Formula, Case, Functional, Remark, Transition level above valence band of amorphous In2O3 (+5/+3) [eV], Transition level above valence band of amorphous In2O3 (+5/+1) [eV], Transition level above valence band of amorphous In2O3 (+3/+1) [eV], Transition level above valence band of amorphous In2O3 (+1/-1) [eV]
V_In with 2 added H near the a-HfO₂/a-In₂O₃ interface, "z = 3.0 Å into amorphous In₂O₃, with z = 0 at interface 1", r2SCAN, one site in one model; the glass itself may hold the carrier; includes a wider rearrangement of the stack; the same calculation in HSE06 missed its lab check, 0.04, 0.07, 0.10, 1.12